{"compound": "AuSe", "space_group": "P63mc", "method": "DFT (PBE)", "calculated band gap [eV]": 0.00, "lab value": "AuSe (β, C2/m): band gap 0.7 eV (bulk)"}
{"compound": "AlBN2", "space_group": "Pmmn", "method": "rev-vdW-DF2", "calculated band gap [eV]": 3.39}